compound	space group	case	method	remark	result
amorphous 2:1:1 indium-gallium-zinc oxide	-	O atom (neighbours In at 2.13 Å (which has 5 O), In at 2.16 Å (5 O), Ga at 2.20 Å (5 O), In at 2.33 Å (5 O); 2.44 Å from the defect) at an O vacancy (charge +2; the missing O was bonded to 4 In; nearest metals In at 2.1 Å, In at 2.5 Å, In at 2.6 Å, In at 2.7 Å and Zn at 3.6 Å)	r²SCAN ΔSCF	not checked against measurements; a learned potential made the glass; without the cell's charged background, about 0.2 eV higher per unit of positive charge	O 1s BE shift vs. mean O BE of the defect-free film 0.27 eV
SiCl2(ads) on TiSi(210) (Si-term., b < c < a)	-	-	detailed balance with unit sticking on r²SCAN+rVV10//rev-vdW-DF2	the same calculation in rev-vdW-DF2 missed its lab check on binding energies	log10 k_des(200 °C) in s⁻¹ -10.0; log10 k_des(300 °C) in s⁻¹ -5.3; log10 k_des(400 °C) in s⁻¹ -2.1
dissociative ionization of gas-phase SnH(OH)2 by electron impact to give Sn(OH)2⁺ + H + 2e⁻	-	-	ωB97M-V//ωB97X-D3(BJ)	not checked against measurements	thermochemical threshold E_th(0 K) 10.38 eV
Si–O bond cleavage by aqueous F⁻ in the low-k organosilicate cluster model Si(OSiH3)2(CH3)-OSiH3	-	3 extra explicit H2O, [etchant] = 1 M, associative pathway	PBE0-D3(BJ)/SMD//B3LYP-D4	this method missed its lab check	ΔG of the reactant complex vs. separated reactants (25 °C) 46.3 kJ mol⁻¹; G_rel of the 1st TS (forming Si–F bond, 25 °C, zero at separated reactants) 67.5 kJ mol⁻¹; Gibbs free energy of the intermediate (adduct) relative to the separated reactants at 25 °C 55.4 kJ mol⁻¹; relative free energy of TS2 at 25 °C (Si-O cleavage, separated reactants taken as zero) 86.2 kJ mol⁻¹; product-complex free energy at 25 °C, referenced to the free reactants 63.2 kJ mol⁻¹
amorphous Al2O3 between TiN(001) electrodes with 5.2 more O per nm²	-	O atom (bonded to 5 Ti at 2.06 to 2.27 Å; 0.1 Å from the defect's centre; in the electrode's outer plane) at an N vacancy (in the electrode's outer plane) in a stack	r²SCAN ΔSCF	atoms' shifts narrowly missed their lab check; one small model of the interface; the stack has a lower, rebuilt form; includes a wider rearrangement of the stack; atoms move off their sites	change in the same atom's O 1s binding energy on introducing the defect 0.63 eV
aqueous cleavage of the Ge-O bond of GeH3-OH by H2O2 (keeping its O-O bond)	-	3 extra explicit H2O, [etchant] = 1 M, associative pathway	DLPNO-CCSD(T)/CBS//B3LYP-D4 plus ωB97M-V/SMD solvation	this method missed its lab check; no saddle was found, so a constrained structure stands in for it	relative free energy of TS2 at 25 °C (Ge-O cleavage, separated reactants taken as zero) 33.3 kJ mol⁻¹
gaseous SiBr3Cl	-	partial pressure 10 Pa in 100 Pa of N2	unimolecular rate theory on r²SCAN-D4//PBE0-D3(BJ)	the same calculation in ωB97M-V missed its lab check on main-group rates	upper bound on the total one-step unimolecular decomposition rate constant, as log10(k/s⁻¹), at 100 °C -32.8; upper bound on the total one-step unimolecular decomposition rate constant, as log10(k/s⁻¹), at 200 °C -22.7; upper bound on the total one-step unimolecular decomposition rate constant, as log10(k/s⁻¹), at 300 °C -16.3; upper bound on the total one-step unimolecular decomposition rate constant, as log10(k/s⁻¹), at 400 °C -11.9
gaseous Co(CO)3(NO)⁻	-	doublet, anion of: tricarbonyl(nitrosyl)cobalt	ωB97X-D3(BJ)	-	minimum center–ligand bond length r(Co–C) 1.764 Å; largest Co–C separation between centre and ligand 1.784 Å; distance between Co and N 1.810 Å; smallest ∠(C–Co–C) 102 °; maximum C-Co-C angle 112 °; smallest C–Co–N bond angle 110 °
silicon (100) surface, 2×1 dimer reconstruction, with one hydrogen atom on each dimer atom	-	Ge2H6 adsorbed, supercell area of 1.18 nm²	HSE06-D3(BJ)//r²SCAN+rVV10	not checked against measurements	adsorption energy for molecular (undissociated) adsorption, negative if favourable -0.54 eV
CoSn	P6/mmm	slip by [0001] on (01-10), glide plane in the 1.51 Å interlayer gap	r2SCAN	-	magnitude of the slip displacement vector 4.190 Å
reaction MoO* → Mo* + O* on Mo/N-terminated β-Mo2N(001)	-	-	harmonic transition-state theory on rev-vdW-DF2	this method missed its lab check on barriers; the saddle has no imaginary mode on a rigid slab	log10 of the forward rate constant in s⁻¹ at 200 °C 0.7; log10 of the forward rate constant in s⁻¹ at 300 °C 2.9; log10 of the forward rate constant in s⁻¹ at 400 °C 4.4; log10 of the reverse reaction rate per site in s⁻¹ at unit coverages and 300 °C 9.2
CdTe (cadmium telluride)	F-43m	I on Te's site at the coherent twin boundary on (111), ortho-twin, in the +1 charge state	r2SCAN	not checked against measurements	dopant segregation energy at the site closest to the fault plane, taken from the side of the polar fault with the lower dopant energy, negative values meaning segregation is favored -0.006 eV
H in the Σ = 5 (310) symmetric tilt boundary of fcc Cu, tilt axis [001]	-	interstitial, 4.95 solute atoms/nm²	PBEsol + Landauer transport	the same calculation in r2SCAN missed its lab check on pure metals' clean boundaries; may not be converged	ΔRA relative to the clean boundary 0.102 fΩ m²; specific resistance 0.253 fΩ m²; mean electron reflectance 22.5 %; ballistic Landauer conductance per unit area 0.8896 ×10¹⁵ S/m²
clean Mo(110) surface	-	reaction [C4H9S]* + Ru(tmm)(CO)3 → [C4H9S]Ru(tmm)(CO)2* + CO (Ru(tmm)(CO)3 = tricarbonyl(trimethylenemethane)ruthenium) at a full inhibitor layer of butanethiol (bound by BuSH → C4H9S* + ½ H2; 5.9 per nm²), less one molecule per cell,, 1.54 nm² slab cell, gas phase at 10 Pa	transition-state theory on rev-vdW-DF2//r²SCAN+rVV10	not checked against measurements; from a constrained structure, not a true saddle; the top may be a constrained point on the way into the layer; with estimated vibrations	log10 k_fwd (k_fwd in s⁻¹, adsorbed reactant) at 250 °C -5.9
Ir(211) with adsorbed OH	-	-	RPBE//rev-vdW-DF2	the same calculation in rev-vdW-DF2 missed its lab check	formation energy ΔE_f with respect to gaseous H2O and H2 -0.30 eV
non-crystalline InGaZnO4	-	Zn atom (bonded to 4 O; 2.57 Å from the defect) at an O vacancy holding one H (charge +1; as H on metal; the missing O was bonded to 2 Ga and 2 Zn; nearest metals Zn at 1.7 Å, Ga at 1.7 Å, Ga at 2.3 Å, Zn at 2.6 Å and Zn at 3.6 Å)	HSE06 on r²SCAN geometries	such values missed their lab check; a learned potential made the glass	⁶⁷Zn NMR quadrupolar coupling parameter C_Q -17.7 MHz
amorphous SiO2	-	one NH3 molecule, at one cell's lowest site, centred 2.29 Å from the nearest atom of the undisturbed glass, closest contact H to O 1.88 Å, at rest	r²SCAN+rVV10	a learned potential made the glass	7th highest harmonic frequency of the guest (host atoms fixed) 780 cm-1; 8th highest harmonic frequency of the guest (host atoms fixed) 760 cm-1; 9th highest harmonic frequency of the guest (host atoms fixed) 390 cm-1; 10th highest harmonic frequency of the guest (host atoms fixed) 320 cm-1; 11th highest harmonic frequency of the guest (host atoms fixed) 280 cm-1; 12th highest harmonic frequency of the guest (host atoms fixed) 250 cm-1
the reaction SiH3OCH(CH2N(CH3)2)(CH3)* → SiH2OCH(CH2N(CH3)2)(CH3)* + H* on Ni/Si-terminated NiSi(010) (axes b < a < c)	-	-	rev-vdW-DF2	it probably has a faster way to split	Si-H bond length in the transition state (breaking bond) 2.06 Å; ν_imag of the transition state (magnitude, slab frozen) 369 cm-1; net Bader charge of the adsorbate at the transition state -0.27 e; zero-point energy contribution to the forward activation barrier -0.04 eV
the gas-phase dissociation CH2tBu⁻ → CH3C(CH)(CH3)2 + H⁻	-	parent molecule: neopentyl radical	ωB97M-V//ωB97X-D3(BJ)	not checked against measurements; a ground state's spin is unsure	energy of dissociation at 0 K 3.98 eV
individual Ta adatom on a bare (-111)-oriented monoclinic HfO2 substrate	-	not reacted with the substrate	PBEsol	the same calculation in r2SCAN+rVV10 missed its lab check; rests on an intact structure that is metastable against reacting with the surface	E_b = E_slab + E_atom − E_slab+atom 3.98 eV
the reaction N2* → 2 N* on Si-terminated PtSi(011) (axes b < a < c)	-	-	RPBE//rev-vdW-DF2	a structure isn't fully relaxed; the surface itself rearranges; a much lower path may exist	forward barrier E_a,fwd, referenced to the adsorbed reactant 3.63 eV; energy of the activated complex relative to the reactant in the gas phase 3.67 eV
hydroxylated MgO(111), with 13.1 bridging OH per nm²	-	band of the O-H stretch of OH bonded to three Mg (4 modes per cell) at the reacting site before the step O-H* + SiMe3(NMe2) → O-SiMe3* + HNMe2, simulation cell of 0.9 nm²	rev-vdW-DF2	not checked against measurements	IR intensity per cell with the field normal to the surface 6.1 km/mol
gas-phase dissociation iPr⁺ → CMe2 + H⁺	-	parent molecule: isopropyl radical	ωB97M-V//ωB97X-D3(BJ)	not checked against measurements; a ground state's spin is unsure	energy of dissociation at 0 K 10.51 eV
clean Ru(0001) surface	-	reaction Ru(PhEt)(Et-chd) → Ru(PhEt)* + Et-chd* (Ru(PhEt)(Et-chd) = (1-ethyl-1,4-cyclohexadiene)(ethylbenzene)ruthenium) at a full inhibitor layer of trimethoxy(propyl)silane (bound by Si(nPr)(OMe)3 → SiC6H15O3* + ½ H2; 1.9 per nm²), supercell area of 1.57 nm²	optB88-vdW//r²SCAN+rVV10	not checked against measurements; a higher saddle may lie on the way; from a constrained structure, not a true saddle; the inhibitors move aside, over an unknown barrier	E_TS − E(separated reactants) 2.12 eV; energy barrier with respect to the adsorbed state 3.18 eV; shift of the transition-state energy by the inhibitor, inhibited less uninhibited surface, each at its best site 3.94 eV
amorphous indium-zinc oxide (1:1 In:Zn)	-	O atom (bonded to 3 In and 1 Zn; 3.49 Å from the defect) at an O vacancy holding one H (charge -1; as H on metal; the missing O was bonded to 3 In and 1 Zn; nearest metals In at 1.7 Å, In at 2.3 Å, In at 2.5 Å, In at 2.5 Å and Zn at 3.5 Å)	r2SCAN	such values missed their lab check; a learned potential made the glass; it may ionize in a larger cell; metals trap two of the electrons, and in HSE06 such forms are almost never as stable as charge +1	C_Q(¹⁷O) -2.54 MHz; asymmetry parameter of the nuclear quadrupole interaction 0.86
α-PbO2-phase TiO2 with 2 Y on the Ti sublattice and 2 F on the O sublattice per 8-f.u. supercell	-	most stable of the configurations tested, unstressed	LDA	the same calculation in r2SCAN+rVV10 missed its lab check; the rutile cell is partly reconstructed; the α-PbO2-type cell is partly reconstructed; these methods wrongly put other TiO2 phases below rutile; the α-PbO2-type cell's phonons weren't tested	energy with the rutile phase taken as zero -223.0 meV per formula unit
anatase TiO2 with 1 Er for Ti and 1 interstitial H in 8 formula units	-	lowest arrangement found, stress-free, space group P1, the ideal anatase cell's axes a ≤ b	PBEsol	the same calculation in r2SCAN+rVV10 missed its lab check; functionals disagree on whether it's polar; the cell is polar, so this may be a frozen ferroelectric's response	wavenumber of the soft transverse optical phonon polarised along a 216 cm-1; soft TO mode frequency for E ∥ b 47 cm-1; soft phonon frequency for polarization along c 265 cm-1; proportion of the ionic dielectric response along a arising from the soft phonon 0.12; fractional soft-mode contribution to ε_ion along b 0.24; soft-mode fraction of the ionic dielectric constant along c 0.14
amorphous 2:2:1 indium-gallium-zinc oxide	-	O atom (neighbours Zn at 2.04 Å (which has 4 O), In at 2.06 Å (5 O), In at 2.25 Å (5 O), Zn at 2.27 Å (4 O); 2.63 Å from the defect) at interstitial H (charge -1; as H on metal; nearest metals Ga at 1.7 Å, Zn at 1.7 Å, In at 3.0 Å, Ga at 3.0 Å and In at 3.2 Å)	LAK ΔSCF on r²SCAN geometries	not checked against measurements; a learned potential made the glass; usually not the lowest form at this charge; includes a lasting rearrangement of the glass; without the cell's charged background, about 0.2 eV higher per unit of positive charge	O 1s BE shift vs. mean O BE of the defect-free film -0.31 eV
vacuum-separated Hf0.5Zr0.5O2 (001) slab containing 6 cation planes and constructed from the non-centrosymmetric orthorhombic structure (space group Pca2_1)	-	polar axis c, Hf and Zr in alternate planes, with 1 × (O replaced by NH) on each face per 26 Å² cell, faces named by its polarization as cut	r²SCAN+rVV10	not checked against measurements; the film left that phase as it relaxed, and what it became depends on the search	mean Bader charge of the cations in cation layer 1 from the face the polarization points toward 2.55 e; mean Bader charge of the cations in cation layer 2 from the face the polarization points toward 2.66 e; mean Bader charge of the cations in cation layer 3 from the face the polarization points toward 2.66 e; mean Bader charge of the cations in cation layer 4 from the face the polarization points toward 2.66 e; mean Bader charge of the cations in cation layer 5 from the face the polarization points toward 2.66 e; mean Bader charge of the cations in cation layer 6 from the face the polarization points toward 2.56 e
the reaction H2O* + O* → 2 OH* on Si-terminated hexagonal MoSi2(10-11)	-	-	r²SCAN+rVV10//rev-vdW-DF2	not checked against measurements	reaction energy E_rxn, non-interacting separate adsorbates -1.06 eV
Si vacancy near the interface of coherently strained Si0.5Ge0.5 on a Si(001) substrate	-	4.9 Å into the Si0.5Ge0.5 from interface 1, at a site bonded to 2 Ge + 2 Si, Fermi level at the VBM of Si0.5Ge0.5, against Si	HSE06	one site in one model; not checked against measurements	formation energy, charge state 0 3.01 eV; formation energy, charge state -1 3.37 eV; formation energy, charge state -2 3.97 eV
CuZn	Pm-3m	slip by 1/2[1-11] on (110)	PBEsol on r²SCAN geometries	not checked against measurements	unstable stacking fault energy γ_usf with relaxation only normal to the slip plane 428 mJ/m²; γ-surface energy at the full slip vector, atoms relaxed only perpendicular to the slip plane 101 mJ/m²